When an interstitial O atom near the interface of an Al2O3 layer on Si(001) (0.5 Å into the amorphous Al2O3 from interface 2, the lower (001) face of Si against Al2O3, bonded to 2 Si at charge 0, bonded to 3 Al at charge -2) is calculated with DFT-HSE06 (remark: one site in one model; includes a wider rearrangement of the stack; the defect moves or rebonds away from this site; not converged with the cell's size; its depth differs with its charge; this method missed its lab check), the ε(0/-2) − E_VBM, Si is 0.61 eV, the separation of the Si conduction-band bottom from the 0/-2 charge-state transition level, E_CBM − ε is 0.52 eV, the thermodynamic transition level ε(0/-2) relative to the valence band maximum of amorphous Al2O3 is 4.00 eV and the E_C − E_t (0/-2, a-Al2O3) is 1.44 eV.

When an O atom (bonded to 1 In and 2 Zn; to 1 In, 1 Ga and 2 Zn without the defect; 3.18 Å from the defect) at interstitial H (charge -1; as H on metal; nearest metals Zn at 1.6 Å, Zn at 1.8 Å, Zn at 2.6 Å, Ga at 2.9 Å and Ga at 3.4 Å) in amorphous In-Ga-Zn-O (In:Ga:Zn = 1:3:6) is calculated with DFT-r2SCAN (remark: such values missed their lab check; a learned potential made the glass; usually not the lowest form at this charge; includes a lasting rearrangement of the glass), the ¹⁷O QCC (C_Q) is -2.83 MHz and the η_Q is 0.46.

We ran r2SCAN+rVV10 on an unsupported 6-cation-layer (010) slab cleaved from ferroelectric o-HfO2 (Pca21) (polar axis c, 2×1 cell, bare, doped with 1 Si for Hf per 53 Å² cell, dopants in the middle layers) (remark: not checked against measurements) and found that its Si incorporation energy with uptake of α-cristobalite SiO2 and release of monoclinic HfO2 is 1.007 eV per Si.

We ran rev-vdW-DF2 on Si2H6 on Si-terminated tetragonal WSi2(112) with 14.5 preadsorbed Si atoms/nm² (1.24 nm² cell) (remark: the surface itself rearranges; the layer rearranges into a lower form than its reference; an adsorbed state may be short-lived; the search may have missed a lower arrangement of the layer) and found that its q_Bader(ads) is -0.04 e, its Δφ on adsorption is -0.02 eV and its highest harmonic wavenumber of the adsorbate is 2154 cm⁻¹.

We ran LC-ωPBE + transition-state theory with a kT/h prefactor on an O vacancy near the interface of SiO2 on the polar faces of 4H-SiC (3.1 Å into the amorphous SiO2 from interface 1, the Si face, (0001), of 4H-SiC against SiO2, total charge 0, reaction: Si-Si + a free H atom → Si• + H-Si, or a bridge of H) (remark: one path at one site in one model; the reactants have a lower arrangement; not checked against measurements) and found that its common logarithm of the forward rate coefficient in s⁻¹, with zero-point correction, at 125 °C is -2.4 and its common logarithm of the forward rate coefficient in s⁻¹, with zero-point correction, at 400 °C is 4.1.

We ran harmonic transition-state theory on rev-vdW-DF2 on the reaction Ni(CH2CHCH2)(Cp)* → Ni(cyclo[CCHCHCHCH])(CH2CHCH2)* + H* on Al-terminated Ni2Al3(10-11) (remark: this method missed its lab check on barriers; an adsorbate's ring lies on the surface, and has nearly left its metal; the path may rise further; only an estimate, as no saddle converged) and found that its log10 of the backward rate constant in site⁻¹ s⁻¹ at 300 °C and unit coverages is -11.2.

When the reaction Ti(N(CH3)2)2Cl2(g) + 4 Si2H6(g) → TiSi2(s) + 2 CH3NCH2(g) + 2 SiH3Cl(g) + 2 H2(g) + 4 SiH4(g) is calculated with RPBE//rev-vdW-DF2 (remark: this method missed its lab check, putting depositions too far uphill), the ΔE_rxn (electronic) is 2.19 eV, the ΔG at 200 °C with each gas at 1 bar is -0.98 eV, the ΔG at 300 °C with each gas at 1 bar is -1.54 eV and the ΔG at 400 °C with each gas at 1 bar is -2.09 eV.

When heavily doped GaSb (F-43m) with 3.12% substitution of Ga by C ([C] = 5.5×10²⁰ cm⁻³) (periodic array of neutral dopants, at the undoped r2SCAN+rVV10 lattice, no spin-orbit coupling) is calculated with DFT-r2SCAN (remark: not checked against measurements; its carriers are neither clearly free nor bound), the theoretical centre of gravity of the impurity band in the band gap above the top of the valence band is 0.42 eV, the theoretical in-gap impurity band minimum (energy above the VBM) is 0.00 eV, the theoretical upper edge of the dopant-induced band in the gap with respect to the valence-band maximum is 0.60 eV, the in-gap impurity band filling is 50 %, the projection of the in-gap impurity band onto the C atom is 12 % and the weight on the first coordination shell of C of the impurity band (IB) within the bandgap is 35 %.

We ran r2SCAN+rVV10 on the etch step (*N)2(*NH)Si(NH2) + HF(g) + H2O(g) → (*N)(*NH)SiF(NH2) + *NH + H2O(g) (HF breaking the Si-N back bond (to *N), with H2O as the proton's relay) on amorphous Si3N4 with 4.3 NH2 and 4.3 NH per nm² (at the Si that starts bonded to N at 1.71, N at 1.71, N at 1.81 and N at 1.85 Å, whose 1.81 Å bond breaks, 1.16 nm² cell) (remark: its edge-sharing tetrahedra may be unusually reactive; one patch of a glass that a learned potential made; one site of one small amorphous model; the surface is metastable, as it has a lower form) and found that its newly formed Si–F bond distance in the product state is 1.69 Å and its newly formed N–H bond distance in the product state is 1.02 Å.

We ran DFT-PBEsol on the band of the antisymmetric Mo-O stretch of O bonded to Ga and Mo (mixed with the Ga-O stretch of O bonded to Ga and Mo; one mode per cell) at the reacting site after the step MoO2Cl2 → MoO2Cl* + Cl* on adsorbate-free β-Ga2O3(010) surface (1.4 nm² cell) (remark: other bonds also changed, which the equation doesn't show; the product may have lower forms) and found that its mean internuclear distance r of the bonds taking part in the stretch is 1.813 Å.

We ran DFT-r2SCAN on As substituting for Si at the Σ3 (111)[1-10] symmetric tilt grain boundary in diamond-cubic Si (charge 0, one solute atom per 1.16 nm²) (remark: not checked against measurements; a carrier is delocalized, so it depends on the cell's size) and found that its segregation energy at the preferred site with respect to the substitutional position in bulk Si (negative = exothermic) is -0.04 eV.

We ran DFT-HSE06 on a silicon dangling bond bonded to three N with As substituted for the silicon atom, near the interface of Si3N4 on the polar faces of Al0.25Ga0.75N (5.1 Å into the amorphous Si3N4 from interface 2, the N face, (000-1), of Al0.25Ga0.75N against Si3N4) (remark: one site in one model; shallow levels aren't counted) and found that its thermodynamically stable charge state for E_F at the Al0.25Ga0.75N valence band maximum is 0.00 e and its q (E_F at Al0.25Ga0.75N CBM) is -2 e.

When an antiparallel bilayer of GaSe-type AlS on HfS2 sliding from AbC AccA to AbC BaaB stacking (sites lettered from the bottom, anions in capitals, strained to a common lattice) is calculated with DFT (LDA) (remark: not checked against measurements; the LDA lacks long-range dispersion), the interlayer binding energy (in AbC AccA stacking) is 10.44 meV/Å².

We ran r2SCAN with HSE06 band edges on a Mo_i center in silicon carbodiimide nitride (Si2CN4) (Aea2) (with the pure elements as reservoirs) (remark: a lower state may be missing; not checked against measurements) and found that its defect formation energy at mid-gap is 2.83 eV and its stable charge state q at midgap E_F is 0.00 e.

When a Ga atom (with a share of the trapped electrons; neighbours O at 1.91, 1.93 and 1.94 Å; nearest metal Zn at 2.54 Å; 1.44 Å from the defect) at an O vacancy with one H 2.1 Å away (charge -1; as H on metal; the missing O was bonded to 1 Ga and 2 Zn; the metals nearest to the vacant site are Ga at 1.4 Å, Zn at 1.7 Å, Zn at 1.7 Å, Zn at 2.9 Å and Ga at 3.2 Å) in amorphous gallium zinc oxide with an atomic Ga:Zn ratio of 1:5 is calculated with LAK ΔSCF on r2SCAN geometries (remark: not checked against measurements; a learned potential made the glass; metals trap two of the electrons, and in HSE06 such forms are almost never as stable as charge +1; without the cell's charged background, about 0.2 eV higher per unit of positive charge), the Ga 2p core-level shift (CLS) from the mean Ga binding energy in the pristine film is -0.33 eV.

We ran DFT-PBEsol on the band of the rock of CH3 bonded to Si (mixed with the bend of OH bonded to two Al; the highest in wavenumber of 3 such; 3 modes per cell) at the reacting site before the step O-SiMe3* + AlMe3 → O-AlMe2* + SiMe4 (earlier: SiMe3(NMe2) binds at O-H and loses NMe2 as HNMe2) on hydroxylated α-Al2O3(0001) surface with 15.3 bridging OH groups per nm² (1.4 nm² cell) (remark: not checked against measurements; rough, from few k-points) and found that its sum of the two in-plane components of the infrared intensity per cell is 220 km/mol.

When the Na_i–Ga_Si complex in α-quartz silica (charge +1, spin 1/2, about C1 symmetry, nucleus: Si with 4 O at 1.60 to 1.62 Å, 3.68 Å from the atom with the most spin) is calculated with r2SCAN on HSE06 geometries (remark: HSE06, which gave the structure, may spread the hole too far), the site spin magnetisation (Voronoi-cell integration) is -0.001 electrons.

We ran HSE06 (relaxed in HSE06) + transition-state theory with r2SCAN prefactors on oxygen vacancy in 1:1:2 amorphous In-Ga-Zn oxide (In:Ga:Zn cation ratio) (162-atom sample no. 7) (remark: a learned potential made the glass; not checked against measurements; corrected for the glass's own relaxation) and found that its log10 of the Arrhenius prefactor of the diffusivity in cm²/s for charge +2 between 100 and 400 °C is -1.3.

When an O atom (bonded to 3 In and 1 Zn at 2.01 to 2.28 Å) in amorphous In-Ga-Zn-O (In:Ga:Zn = 2:1:2) (defect-free, quenched sample 6) is calculated with r2SCAN with semicore states (remark: such values missed their lab check; a learned potential made the glass), the ¹⁷O QCC (C_Q) is 2.53 MHz.

When the W_Hf–N_O complex in ordered Hf0.5Zr0.5O2 (Pc) (polar orthorhombic phase, Hf and Zr in alternate (001) planes, charge -1, spin 1, on the O site with 2 Hf and 2 Zr at a mean 2.19 Å, about C1 symmetry, nucleus: O with 1 W at 2.06 Å, 1 Hf at 2.13 Å and 1 Zr at 2.14 Å, 2.06 Å from the atom with the most spin) is calculated with DFT-HSE06, the ¹⁷O A-tensor eigenvalue of smallest magnitude is -0.36 MHz, the ¹⁷O principal hyperfine coupling constant (middle by magnitude) is 1.58 MHz, the largest-magnitude principal value of the ¹⁷O hyperfine tensor is 6.73 MHz and the core-polarization contribution to the ¹⁷O isotropic hyperfine coupling constant is 1.32 MHz.

We ran HISS on Al on Si's site next to Al on Si's site in 4H-SiC (P63mc) (on the hexagonal site of Si and the hexagonal site of Si, net spin 1 μB at charge -1 and 0 μB at charge -2) (remark: the pair isn't bound at some charges; such values missed their lab check) and found that its relaxation energy in charge state -1, from the equilibrium geometry of charge state -2 is 0.40 eV, its S_HR in charge state -1, from the geometry of charge state -2 is 6.0, its ħΩ (charge -1, -1/-2 configuration coordinate) is 59 meV, its relaxation energy in charge state -2, from the equilibrium geometry of charge state -1 is 0.51 eV, its S_HR in charge state -2, from the geometry of charge state -1 is 7.0 and its ħΩ (charge -2, -1/-2 configuration coordinate) is 67 meV.

We ran r2SCAN+rVV10 on an isolated Sn adatom at the B-type step (triangular microfacet) on Ru(0001) (remark: this method missed its lab check on barriers; the slab's magnetism may be an artefact) and found that its activation energy for adatom hopping along the foot of the step is 0.375 eV.

We ran PBE0-D3(BJ)/SMD//B3LYP-D4 on Si-Si bond breaking in SiF-Si by OH⁻/N(CH3)4⁺ in water, corner site, ten-atom Si cage with H termination, (111)-face cluster model (3 further explicit waters, etchant at 1 mol/L, its parts already together, associative path) (remark: this method missed its lab check) and found that its Gibbs free energy of association of the separated reactants into the reactant complex at 25 °C is 23.9 kJ mol⁻¹, its G(TS1) − G(separated reactants) for Si–O formation at 25 °C is 44.3 kJ mol⁻¹, its ΔG(separated reactants → intermediate adduct) at 25 °C is -17.7 kJ mol⁻¹, its Gibbs free energy of TS2 (Si–Si cleavage and H transfer) relative to the separated reactants at 25 °C is 11.5 kJ mol⁻¹ and its Gibbs free energy of the product complex relative to the separated reactants at 25 °C is -73.3 kJ mol⁻¹.

We ran harmonic transition-state theory on r2SCAN+rVV10//rev-vdW-DF2 on the reaction AlH(acac)* → Al(acac)* + H* on Al/Cu-terminated θ-CuAl2(101) (acac: acetylacetonate) (remark: the same calculation in rev-vdW-DF2 missed its lab check on barriers) and found that its log10 of the forward rate constant in s⁻¹ at 200 °C is 8.6, its log10 of the forward rate constant in s⁻¹ at 300 °C is 9.8, its log10 of the forward rate constant in s⁻¹ at 400 °C is 10.6 and its log10 of the backward rate constant in site⁻¹ s⁻¹ at 300 °C and unit coverages is 10.4.

When a Ga atom (bonded to 5 O; 3.99 Å from the defect) at interstitial H (charge -1; as a hydroxyl; nearest metals Ga at 2.5 Å, In at 2.7 Å, In at 2.9 Å, In at 2.9 Å and In at 3.0 Å) in amorphous In-Ga-Zn-O (In:Ga:Zn = 3:2:1) is calculated with LAK on r2SCAN geometries (remark: such values missed their lab check; a learned potential made the glass; it may ionize in a larger cell; metals trap two of the electrons, and in HSE06 such forms are almost never as stable as charge +1; includes a lasting rearrangement of the glass), the ⁷¹Ga C_Q is 17.8 MHz.

When an O atom (bonded to 3 In and 1 Zn at 1.96 to 2.44 Å) in amorphous In-Zn oxide (In:Zn = 1:5) (defect-free, quenched sample 5) is calculated with LAK on r2SCAN geometries (remark: such values missed their lab check; a learned potential made the glass), the ¹⁷O QCC (C_Q) is 2.50 MHz.

When the breaking of the Si–O bond by aqueous H3PO4 in a Si(OH)3-OSi(NH2)3 cluster representing silicon oxynitride (3 further explicit waters, etchant at 1 mol/L, associative path) is calculated with PBE0-D3(BJ)/SMD//B3LYP-D4 (remark: this method missed its lab check), the Gibbs free energy of association of the separated reactants into the reactant complex at 25 °C is -32.6 kJ mol⁻¹, the G(TS1) − G(separated reactants) for Si–O formation at 25 °C is 20.7 kJ mol⁻¹, the ΔG(separated reactants → intermediate adduct) at 25 °C is 8.6 kJ mol⁻¹, the ΔG(TS2, Si–O cleavage + 2 H transfers) vs. separated reactants at 25 °C is 37.6 kJ mol⁻¹ and the Gibbs free energy of the product complex relative to the separated reactants at 25 °C is -22.7 kJ mol⁻¹.

When an O atom (bonded to 3 In and 1 Ga; 3.88 Å from the defect) at an O vacancy with one H 4.1 Å away (charge -1; as H on metal; the missing O was bonded to 3 In and 1 Ga; the metals nearest to the vacant site are In at 1.6 Å, In at 1.7 Å, In at 2.5 Å, In at 3.3 Å and In at 3.4 Å) in amorphous In-Ga-Zn-O (In:Ga:Zn = 4:1:1) is calculated with DFT-r2SCAN (remark: not checked against measurements; a learned potential made the glass; it may ionize in a larger cell; metals trap two of the electrons, and in HSE06 such forms are almost never as stable as charge +1; without the cell's charged background, about 0.2 eV higher per unit of positive charge; with the core hole its sign may differ), the initial-state O 1s binding energy relative to the average for oxygen in the defect-free film is -0.10 eV and the O 1s binding energy shift in the initial-state approximation, relative to the same atom without the defect is -0.08 eV.

We ran r2SCAN ΔSCF on r2SCAN+rVV10 geometries on an O atom (bonded to Mo, and to La of the surface; one of 2 alike) of intact adsorbed MoO2Cl2 on clean hexagonal La2O3(0001) (coverage 0.83 per nm²) (remark: not checked against measurements) and found that its initial-state contribution to the O 1s core-level shift relative to O bonded to Mo in gas-phase MoO2Cl2 is -1.50 eV.

When a Ga atom (bonded to 4 O; 3.55 Å from the defect) at an O vacancy holding two H (charge +2; as one H on metal and a hydroxyl; the missing O was bonded to 2 Ga and 1 Zn; nearest metals Ga at 1.7 Å, Zn at 2.0 Å, Ga at 2.5 Å, Zn at 2.9 Å and Ga at 3.1 Å) in amorphous gallium zinc oxide with an atomic Ga:Zn ratio of 2:1 is calculated with LAK on r2SCAN geometries (remark: such values missed their lab check; a learned potential made the glass; includes a lasting rearrangement of the glass), the ⁷¹Ga C_Q is 9.8 MHz.

We ran DD-r2SCAN on Pb on Zn's site in wurtzite ZnO (P63mc) (net spin 0 μB at charge +2 and 1 μB at charge +1) and found that its generalized coordinate change ΔQ, charge states +2/+1 is 1.78 amu^½ Å and its largest atom displacement on changing charge state, +2/+1 is 0.18 Å.

When Al interstitial in a-La2Hf2O7 (charge +3, mean over cells) is calculated with PBEsol on r2SCAN geometries (remark: not checked against measurements; a learned potential made the glass; a lower path may be missing), the barrier for 10 Å migration out of its deepest site is 2.72 eV.